r2SCAN meta-GGA gives ordered Zr0.5Ti0.5Si in Pmc2_1 a density of states within about 0.2 eV of the Fermi level of 0.257 states/eV per atom. DFT (PBE) gives Zr2V3N5 in R-3m (remark: doubtful) a density of states within about 0.2 eV of the Fermi level of 0.721 states/eV per atom. DFT (PBEsol) predicts that ordered TiNiGe0.5Si1.5 in Pm (+3% (001) biaxial strain) has a density of states within about 0.2 eV of the Fermi level of 0.658 states/eV per atom. r2SCAN meta-GGA gives Pd2InP in Pmn2_1 a density of states within about 0.2 eV of the Fermi level of 0.259 states/eV per atom. DFT (PBEsol) predicts that PbZnTe2 in R3m (lattice fixed to that of HgZnTe2) (remark: doubtful) has a density of states within about 0.2 eV of the Fermi level of 0.089 states/eV per atom. DFT (PBEsol) predicts that CoV2Se4 in C2/m (+1% uniaxial strain along [100]) has a density of states within about 0.2 eV of the Fermi level of 0.757 states/eV per atom, an energy relative to the unstrained cell of 0.857 meV/atom and a uniaxial stress, positive in tension of 1.628 GPa. PBE+D3(BJ) gives NaAuB2Te4 in I422 a density of states within about 0.2 eV of the Fermi level of 0.238 states/eV per atom. DFT (PBEsol) gives CaCu5-type LaNi5 (-1.5% (11-20) biaxial strain) (remark: doubtful: the average over energy may be far from the value at the Fermi level itself, and can even change the other way) a density of states within about 0.2 eV of the Fermi level of 1.073 states/eV per atom. TPSS gives Ta2GeTe in Imm2 a density of states within about 0.2 eV of the Fermi level of 0.245 states/eV per atom and a mean Fermi velocity of 3.811 10⁵ m/s. DFT (PBE) predicts that CoNiCu2 in Pmm2 (+1% uniaxial strain along [001]) has a density of states within about 0.2 eV of the Fermi level of 0.992 states/eV per atom, a mean Fermi velocity of 2.602 10⁵ m/s, a spin polarisation near the Fermi level of -61.12 %, a largest spin moment on one atom of 1.669 μB, an energy relative to the unstrained cell of 0.636 meV/atom and a uniaxial stress, positive in tension of 2.134 GPa. DFT-LDA gives rocksalt ZrC in Fm-3m (at 10 GPa) a density of states within about 0.2 eV of the Fermi level of 0.148 states/eV per atom. DFT (PBE) predicts that FeNiB2 in Pmc2_1 (remark: doubtful) has a density of states within about 0.2 eV of the Fermi level of 0.214 states/eV per atom. DFT-LDA gives WMo2AlN4 in Cm a density of states within about 0.2 eV of the Fermi level of 0.367 states/eV per atom. optB88-vdW predicts that Ta2WCN2 in Pm (under uniaxial strain of +3.6% in the [001] direction) has a density of states within about 0.2 eV of the Fermi level of 0.150 states/eV per atom. r2SCAN meta-GGA predicts that Pb2NbRuO6 in P4/mmm has a density of states within about 0.2 eV of the Fermi level of 0.213 states/eV per atom, a spin polarisation near the Fermi level of -86.09 % and a largest spin moment on one atom of 0.653 μB. DFT (PBEsol) gives NiAg2Al3 in P4/mmm (+1.5% biaxial strain in the (001) plane, other dimensions held) a density of states within about 0.2 eV of the Fermi level of 0.251 states/eV per atom, an energy relative to the unstrained cell of 5.780 meV/atom and a mean in-plane stress, positive in tension of 3.885 GPa.